DFT results

When Ga$_{2}$AlAs$_{2}$Sb [P3m1, #156] is calculated with LDA, the G$_{VRH}$ is 38.37 GPa, the Young's modulus E in the Hill approximation is 96.40 GPa, the elastic tensor component C$_{11}$ is 123.0 GPa, the elastic tensor component C$_{12}$ is 43.03 GPa, the elastic tensor component C$_{13}$ is 32.05 GPa and the elastic tensor component C$_{33}$ is 133.2 GPa.